DFT results

r²SCAN+rVV10 predicts that the reaction Hf(NEtMe)4 → C12H31HfN4* + H* (by C-H scission; Hf(NEtMe)4 = tetrakis(ethylmethylamido)hafnium) on NiSi(010) without adsorbates, in the Pnma convention that takes b as the shortest axis (A = 2.26 nm² per cell) (remark: the slab has a lower form) has a C-H distance at the transition state (a bond that the reaction breaks) of 1.63 Å and a lower bound on the transition state's imaginary frequency of 906 cm-1.
r²SCAN+rVV10 gives the reaction Ru(tmm)(CO)3 → C7H5O3Ru* + H* (by C-H scission; Ru(tmm)(CO)3 = tricarbonyl(trimethylenemethane)ruthenium) on Co(0001)-(1×1)-H with H in fcc sites (A = 0.84 nm² per cell) a C-H distance at the transition state (a bond that the reaction breaks) of 1.87 Å and a lower bound on the transition state's imaginary frequency of 746 cm-1.
r²SCAN+rVV10 predicts that the reaction MoO2(acac)2 → C10H13MoO6* + H* (by C-H scission; MoO2(acac)2 = bis(acetylacetonato)dioxomolybdenum) on clean Pt(111) (A = 1.67 nm² per cell) (remark: its electronic state is in doubt) has a C-H distance at the transition state (a bond that the reaction breaks) of 1.35 Å, a lower bound on the transition state's imaginary frequency of 741 cm-1 and a zero-point correction to the transition-state energy (relative to the separated reactants) of -0.18 eV.
r²SCAN+rVV10 predicts that the reaction SiMe3(NMe2) → C5H14NSi* + H* (by C-H scission, on the surface's metal atoms; SiMe3(NMe2) = (dimethylamino)trimethylsilane) on bare β-Mo2N(001) (1.44 nm² cell) (remark: r2SCAN+rVV10's magnetism here may be an artefact; the slab has a lower form) has a C-H distance at the transition state (a bond that the reaction breaks) of 1.48 Å, a lower bound on the transition state's imaginary frequency of 1100 cm-1 and a zero-point correction to the transition-state energy (relative to the separated reactants) of -0.11 eV.